DFT results

According to TPSS, YMgCa$_{2}$ (P4mm) has a ΔH$_{f}$ of 0.0 eV atom⁻¹.

According to RPA@r²SCAN, Mg$_{2}$GeZnO$_{4}$ (Pmm2) (remark: doubtful: it includes the strain energy of another functional's geometry) has a ΔH$_{f}$ of -2.0 eV atom⁻¹.

At the r²SCAN+D3(BJ)-ATM level, LiCuPt$_{2}$ (Fm-3m) shows a volume of 13 Å³ per atom.

At the r2SCAN level, Li2GaBS4 (I-4) shows a volume of 17 Å³ per atom.

According to HSE06, Ag₂Al₂STeSe₂ (C2, No. 5) ((001) in-plane biaxial strain of +1%) has a calculated bandgap energy of 2.3 eV.

At the PBEsol level, AlRbSi (P6$_{3}$/mmc) shows a ΔH$_{f}$ of 0.0 eV atom⁻¹.

According to PBEsol, BeNaSb (P-6m2) has a bulk modulus of 37 GPa.

At the PET-OMat-S (machine-learned potential) level, Ni$_{2}$Pt$_{4}$ZrHf (I4/mmm) shows a G$_{H}$ of 100.3 GPa, a modulus of elasticity (Hill average) of 260.2 GPa, a highest phonon frequency at q = 0 for the cell used in the calculation of 209.6 cm^-1, an enthalpy of mixing ΔH$_{mix}$ from the P4/mmm end members HfPt$_{2}$Ni and ZrPt$_{2}$Ni of 1.405 meV/atom, a VRH Poisson's ratio of 0.297 and a polycrystalline longitudinal sound velocity of 4.694 km/s.

According to HSE06+D3(BJ), ZrSeTe (P6$_{3}$mc) has a calculated bandgap energy of 0.0 eV.

According to PBEsol, WVN2 (P-6) has a ρ$_{calc}$ of 11.82 g/cm3, a mean nearest-neighbor separation of 2.101 Å, a unit-cell parameter a of 4.834 Å, a c lattice constant of 5.473 Å and a ⟨d⟩ from the W site to its 6 NNs of 2.128 Å.

At the HSE06 level, Er$_3$InN (No. 221) shows a magnetic moment of 1.8 μB/atom.

At the LDA level, MgZn4Te5 (I-4m2) shows a harmonic mean of the directional hole effective masses of 0.223 mₑ.